Simulation summary

rutile germanium(IV) oxide in P4₂/mnm, titanium replacing germanium (Ti_Ge) by r2SCAN -> Bader charge on Ti for defect charge state q = 0 2.40 e
two-atom system of uncharged Ti and Xe in free space, collision: head-on, energy: CM frame, electronic state: lowest found by scalar-relativistic Hartree-Fock (remark: not checked against measurements) -> closest-approach distance at 1000 eV 0.617 Å, closest-approach distance at 3000 eV 0.431 Å